## amorphous InGaZnO4 capped with amorphous Al2O3, O atom (bonded to 3 Al at 1.74 to 1.90 Å; 2.5 Å from the defect's centre; 5.1 Å into the amorphous Al2O3 from the interface) at an O vacancy (charge 0; 5.1 Å into the amorphous Al2O3 from the interface) in a stack
PBEsol ΔSCF on HSE06 geometries results
remark: atoms' shifts narrowly missed their lab check; one small model of the interface; the band offset between the layers probably has the wrong sign
core-level shift (CLS) of O 1s from its mean binding energy inside the pristine (defect-free) amorphous InGaZnO4: -0.01 eV
initial-state contribution to the O 1s core-level shift relative to the mean line position inside defect-free amorphous InGaZnO4: -1.12 eV
total minus initial-state O 1s BE shift, both measured from the mean line inside the amorphous InGaZnO4 with the defect absent: 1.11 eV